{"formula": "single Ir adatom on fcc Co(111)", "xc": "RPBE", "shortest adatom–Co bond length at the saddle point of the hop with the lowest activation energy [Å]": 2.32, "perpendicular height at the transition state for the most favourable hop, referenced to the clean surface's highest atom [Å]": 1.82, "q_Bader at the saddle point of the easiest hop [e]": -0.46, "adatom spin moment magnitude (Hirshfeld) at the lowest-barrier hopping saddle point [Bohr magnetons]": 1.47}